First-principles data

| Compound | Symmetry | Case | Method | Remark | Result |
|---|---|---|---|---|---|
| zinc-blende GaAs | F-43m | Mg on Ga's site next to O on As's site, in its lowest form at each charge | DFT-HSE06 | - | formation enthalpy change ΔH_f of the defect (q = -2, E_F = E_VBM) at -1.5% hydrostatic volumetric strain -103 meV; formation energy shift for q = -2 at E_F = E_V under -2% in-plane biaxial strain on (001), energetically preferred orientation -533 meV; change in defect formation energy at -1% strain under uniaxial stress along [110] for charge state -2, most favorable orientation, Fermi level at the VBM -221 meV |
| α-alumina | - | Al-site Zn neighboring Al-site Si (Zn_Al–Si_Al), ground-state configuration in each charge state | DFT-HSE06 | the supercell may bias an open shell's anisotropy; not checked against measurements | formation enthalpy change ΔH_f of the defect (q = +1, E_F = E_VBM) at -1.5% hydrostatic volumetric strain 41 meV; formation enthalpy change ΔH_f of the defect (q = +1, E_F = E_VBM) at +1.5% hydrostatic volumetric strain -41 meV; ΔE_form (-2% biaxial strain, (001) plane, q = +1, E_F at VBM) 127 meV; ΔE_form (+2% biaxial strain, (001) plane, q = +1, E_F at VBM) 63 meV; change in defect formation energy at -1% strain under uniaxial stress along [100] for charge state +1, most favorable orientation, Fermi level at the VBM 0 meV; change in defect formation energy at +1% strain under uniaxial stress along [100] for charge state +1, most favorable orientation, Fermi level at the VBM -14 meV |
| wurtzite gallium nitride | - | N-site S neighboring Ga-site Be (S_N–Be_Ga), ground-state configuration in each charge state | DFT-HSE06 | not checked against measurements | change in defect formation energy at -1.5% volumetric strain under hydrostatic deformation, charge state 0 81 meV; change in defect formation energy at +1.5% volumetric strain under hydrostatic deformation, charge state 0 -82 meV; E_form(ε_biax = -2%) − E_form(ε_biax = 0), (001) plane, q = 0 166 meV; E_form(ε_biax = +2%) − E_form(ε_biax = 0), (001) plane, q = 0 -178 meV; ΔE_form (-1% strain, uniaxial stress ∥ [100], q = 0, most stable orientation) 8 meV; ΔE_form (+1% strain, uniaxial stress ∥ [100], q = 0, most stable orientation) -40 meV |
| rutile SnO2 | P42/mnm | Ni on Sn's site, in its lowest form at each charge | DFT-HSE06 | the spin is unsure; the supercell may bias an open shell's anisotropy; not checked against measurements | formation enthalpy change ΔH_f of the defect (q = -1, E_F = E_VBM) at -1.5% hydrostatic volumetric strain -90 meV; formation enthalpy change ΔH_f of the defect (q = -1, E_F = E_VBM) at +1.5% hydrostatic volumetric strain 81 meV; ΔE_form (-2% biaxial strain, (001) plane, q = -1, E_F at VBM) -137 meV; ΔE_form (+2% biaxial strain, (001) plane, q = -1, E_F at VBM) 92 meV; ΔE_f (q = -1, E_F = E_VBM) at -1% strain under uniaxial stress along [100] -10 meV; ΔE_f (q = -1, E_F = E_VBM) at +1% strain under uniaxial stress along [100] 14 meV |
| bromellite (beryllium oxide) | - | O-site F neighboring Be-site B (F_O–B_Be), ground-state configuration in each charge state | DFT-HSE06 | not checked against measurements | change in defect formation energy at -1.5% volumetric strain under hydrostatic deformation, charge state 0 112 meV; change in defect formation energy at +1.5% volumetric strain under hydrostatic deformation, charge state 0 -112 meV; E_form(ε_biax = -2%) − E_form(ε_biax = 0), (001) plane, q = 0 247 meV; E_form(ε_biax = +2%) − E_form(ε_biax = 0), (001) plane, q = 0 -289 meV; ΔE_form (-1% strain, uniaxial stress ∥ [100], q = 0, most stable orientation) -48 meV; ΔE_form (+1% strain, uniaxial stress ∥ [100], q = 0, most stable orientation) -135 meV |
| monoclinic hafnium oxide | P2_1/c, no. 14 | Hf-site Ta neighboring Hf-site Sr (Ta_Hf–Sr_Hf), ground-state configuration in each charge state | DFT-HSE06 | the supercell may bias an open shell's anisotropy; not checked against measurements | formation enthalpy change ΔH_f of the defect (q = -2, E_F = E_VBM) at -1.5% hydrostatic volumetric strain 239 meV; formation enthalpy change ΔH_f of the defect (q = -2, E_F = E_VBM) at +1.5% hydrostatic volumetric strain -224 meV; ΔE_form (-2% biaxial strain, (001) plane, q = -2, E_F at VBM) 617 meV; ΔE_form (+2% biaxial strain, (001) plane, q = -2, E_F at VBM) -543 meV; ΔE_f (q = -2, E_F = E_VBM) at -1% strain under uniaxial stress along [100] 149 meV; ΔE_f (q = -2, E_F = E_VBM) at +1% strain under uniaxial stress along [100] -155 meV |
| HZO | Pc, no. 7 | Hf-site Sr neighboring O-site F (Sr_Hf–F_O), ordered alloy, lowest-energy configuration for each charge state | DFT-HSE06 | unreliable, as a carrier is only weakly bound; not checked against measurements | formation enthalpy change ΔH_f of the defect (q = -3, E_F = E_VBM) at -1.5% hydrostatic volumetric strain 325 meV; formation enthalpy change ΔH_f of the defect (q = -3, E_F = E_VBM) at +1.5% hydrostatic volumetric strain -319 meV; ΔE_form (-2% biaxial strain, (001) plane, q = -3, E_F at VBM) 248 meV; ΔE_form (+2% biaxial strain, (001) plane, q = -3, E_F at VBM) -318 meV; ΔE_f (q = -3, E_F = E_VBM) at -1% strain under uniaxial stress along [100] -3 meV; ΔE_f (q = -3, E_F = E_VBM) at +1% strain under uniaxial stress along [100] -7 meV |
| monoclinic gallium oxide | - | interstitial H atom neighboring Ga-site Zr (H_i–Zr_Ga), ground-state configuration in each charge state | DFT-HSE06 | the pair may not be bound; not checked against measurements | formation enthalpy change ΔH_f of the defect (q = +2, E_F = E_VBM) at -1.5% hydrostatic volumetric strain 199 meV; formation enthalpy change ΔH_f of the defect (q = +2, E_F = E_VBM) at +1.5% hydrostatic volumetric strain -195 meV; ΔE_form (-2% biaxial strain, (001) plane, q = +2, E_F at VBM) 358 meV; ΔE_form (+2% biaxial strain, (001) plane, q = +2, E_F at VBM) -160 meV; ΔE_f (q = +2, E_F = E_VBM) at -1% strain under uniaxial stress along [100] 33 meV; ΔE_f (q = +2, E_F = E_VBM) at +1% strain under uniaxial stress along [100] -29 meV |
| wurtzite AlN | P63mc | Hf on Al's site next to S on N's site, in its lowest form at each charge | DFT-HSE06 | the pair may not be bound; not checked against measurements | formation enthalpy change ΔH_f of the defect (q = +2, E_F = E_VBM) at -1.5% hydrostatic volumetric strain 411 meV; formation enthalpy change ΔH_f of the defect (q = +2, E_F = E_VBM) at +1.5% hydrostatic volumetric strain -398 meV; ΔE_form (-2% biaxial strain, (001) plane, q = +2, E_F at VBM) 731 meV; ΔE_form (+2% biaxial strain, (001) plane, q = +2, E_F at VBM) -658 meV; change in defect formation energy at -1% strain under uniaxial stress along [100] for charge state +2, most favorable orientation, Fermi level at the VBM 113 meV; change in defect formation energy at +1% strain under uniaxial stress along [100] for charge state +2, most favorable orientation, Fermi level at the VBM -120 meV |
| monoclinic zirconia | - | Zr-site Ti neighboring Zr-site Mg (Ti_Zr–Mg_Zr), ground-state configuration in each charge state | DFT-HSE06 | not checked against measurements | change in defect formation energy at -1.5% volumetric strain under hydrostatic deformation, charge state 0 -98 meV; change in defect formation energy at +1.5% volumetric strain under hydrostatic deformation, charge state 0 105 meV; E_form(ε_biax = -2%) − E_form(ε_biax = 0), (001) plane, q = 0 -286 meV; E_form(ε_biax = +2%) − E_form(ε_biax = 0), (001) plane, q = 0 167 meV; formation energy change ΔE_form of the defect in charge state 0 (uniaxial stress ∥ [100], -1% strain) 6 meV; formation energy change ΔE_form of the defect in charge state 0 (uniaxial stress ∥ [100], +1% strain) -3 meV |
| ZrSiO4 | I41/amd | La on Zr's site next to N on O's site, in its lowest form at each charge | DFT-HSE06 | the pair may not be bound; not checked against measurements | formation enthalpy change ΔH_f of the defect (q = -2, E_F = E_VBM) at -1.5% hydrostatic volumetric strain 458 meV; formation enthalpy change ΔH_f of the defect (q = -2, E_F = E_VBM) at +1.5% hydrostatic volumetric strain -454 meV; ΔE_form (-2% biaxial strain, (001) plane, q = -2, E_F at VBM) 765 meV; ΔE_form (+2% biaxial strain, (001) plane, q = -2, E_F at VBM) -690 meV; change in defect formation energy at -1% strain under uniaxial stress along [100] for charge state -2, most favorable orientation, Fermi level at the VBM 172 meV; change in defect formation energy at +1% strain under uniaxial stress along [100] for charge state -2, most favorable orientation, Fermi level at the VBM -174 meV |
| 4H-silicon carbide | - | C-site vacancy neighboring C-site S (V_C–S_C), ground-state configuration in each charge state | DFT-HSE06 | not checked against measurements | formation enthalpy change ΔH_f of the defect (q = +2, E_F = E_VBM) at -1.5% hydrostatic volumetric strain 163 meV; formation enthalpy change ΔH_f of the defect (q = +2, E_F = E_VBM) at +1.5% hydrostatic volumetric strain -169 meV; ΔE_form (-2% biaxial strain, (001) plane, q = +2, E_F at VBM) 211 meV; ΔE_form (+2% biaxial strain, (001) plane, q = +2, E_F at VBM) -145 meV; change in defect formation energy at -1% strain under uniaxial stress along [100] for charge state +2, most favorable orientation, Fermi level at the VBM 105 meV; change in defect formation energy at +1% strain under uniaxial stress along [100] for charge state +2, most favorable orientation, Fermi level at the VBM -13 meV |